sodium orthoniobate (Na3NbO4) (R3m, #160) was studied in r2SCAN, of the electrons alone, at long wavelengths, where its index of refraction equals 1.724 and its Δn equals 0.030.

Within r2SCAN, of the electrons alone, at long wavelengths, Ag3Na2KP2 (R-3m, #166) is found to have an index of refraction of 3.015 and a Δn of 0.726.

Within r2SCAN, of the electrons alone, at long wavelengths, InCuCl2 (I-4m2, #119) is found to have an index of refraction of 2.441 and a Δn of 0.078.

Within r2SCAN, of the electrons alone, at long wavelengths, ZrVO7P (Pca2_1, #29) is found to have an index of refraction of 1.812 and a Δn of 0.010.